DFT results

[HSE06 on r²SCAN geometries] amorphous In-Ga-O with In:Ga = 1:5, O atom (bonded to 3 Ga; 2.70 Å from the defect) at an O vacancy with one H 3.0 Å away (charge -1; as H on metal; the missing O was bonded to 3 Ga; the metals nearest to the vacant site are Ga at 1.4 Å, Ga at 1.7 Å, Ga at 2.2 Å, Ga at 3.5 Å and Ga at 3.5 Å) (remark: such values missed their lab check; a learned potential made the glass; metals trap two of the electrons, and in HSE06 such forms are almost never as stable as charge +1; includes a lasting rearrangement of the glass): quadrupole coupling C_Q of ¹⁷O = 5.90 MHz